{"compound": "bare C54-TiSi2(001)", "system": "tetrakis(dimethylamido)hafnium adsorbed on a full inhibitor layer of (dimethylamino)trimethylsilane (bound by SiMe3(NMe2) → SiC3H9* + C2H6N*; 1.3 per nm²), 1.57 nm² cell", "method": "r2SCAN+rVV10", "remark": "the slab has a lower form", "shortest distance from the molecule's H to an inhibitor's C [Å]": 2.58, "height of the precursor's Hf above the undisturbed layer's top heavy atom [Å]": 2.7, "net Bader charge of the adsorbed molecule [e]": -0.03}
{"compound": "amorphous Si3N4, surface groups: 4.3 NH2/nm² + 4.3 NH/nm²", "system": "(benzene)(1,3-cyclohexadiene)ruthenium adsorbed on a full inhibitor layer of acetylacetone (enol) (bound by Hacac + NH2* → C5H7O2* + NH3; 3.4 per nm²), less one molecule per cell,, 1.16 nm² supercell", "method": "r2SCAN+rVV10", "remark": "one patch of a glass that a learned potential made; the slab has a lower form", "shortest distance from the molecule's H to an inhibitor's C [Å]": 2.63, "height of the precursor's Ru above the undisturbed layer's top heavy atom [Å]": 1.6, "net Bader charge of the adsorbed molecule [e]": 0.01}
{"compound": "amorphous HfO2 with 6.7 OH per 100 Å² of surface", "system": "dimethylbis(methylcyclopentadienyl)hafnium adsorbed on a full inhibitor layer of aniline (bound by aniline + OH* → C6H6N* + H2O; 4.2 per nm²), 1.19 nm² supercell", "method": "r2SCAN+rVV10", "remark": "crowded by its periodic images; one patch of a glass that a learned potential made", "shortest distance from the molecule's H to an inhibitor's C [Å]": 2.51, "height of the precursor's Hf above the undisturbed layer's top heavy atom [Å]": 1.8, "net Bader charge of the adsorbed molecule [e]": -0.01}
{"compound": "bare copper(111)", "system": "bis(ethylcyclopentadienyl)ruthenium adsorbed on a full inhibitor layer of aniline (bound by aniline → C6H6N* + ½ H2; 5.4 per nm²), less one molecule per cell,, 1.48 nm² supercell", "method": "r2SCAN+rVV10", "shortest distance from the molecule's H to an inhibitor's C [Å]": 2.58, "height of the precursor's Ru above the undisturbed layer's top heavy atom [Å]": 3.2, "net Bader charge of the adsorbed molecule [e]": 0.01}
{"compound": "clean TiN (100) facet", "system": "bis(cyclopentadienyl)ruthenium adsorbed on a full inhibitor layer of butanethiol (bound by BuSH → C4H9S* + ½ H2; 5.6 per nm²), less one molecule per cell,, 1.78 nm² supercell", "method": "r2SCAN+rVV10", "remark": "the reference layer relaxed to a lower form", "shortest distance from the molecule's H to an inhibitor's C [Å]": 2.72, "height of the precursor's Ru above the undisturbed layer's top heavy atom [Å]": 2.8, "net Bader charge of the adsorbed molecule [e]": 0.02}
{"compound": "bare ruthenium(0001)", "system": "tricarbonyl(1,3-cyclohexadiene)ruthenium adsorbed on a full inhibitor layer of ethanol (bound by EtOH → C2H5O* + ½ H2; 5.7 per nm²), 1.57 nm² supercell", "method": "r2SCAN+rVV10", "remark": "it binds more strongly between the inhibitors", "shortest distance from the molecule's H to an inhibitor's C [Å]": 2.67, "height of the precursor's Ru above the undisturbed layer's top heavy atom [Å]": 3.3, "net Bader charge of the adsorbed molecule [e]": -0.01}